crystal & space group & functional & reflectance (λ = 450 nm) [%] & reflectance (λ = 550 nm) [%] & reflectance (λ = 633 nm) [%] & reflectance (λ = 650 nm) [%] \\
\hline
Y2NiZn7 & P-4m2 & r2SCAN & 47 & 61 & 68 & 69 \\